* Mn at the Σ3 (111)[1-10] symmetric tilt grain boundary (coherent twin) in fcc Ir, substituting for Ir, 3.12 solute atoms per nm²: DFT (LDA) Mn solute magnetic moment 2.26 μ_B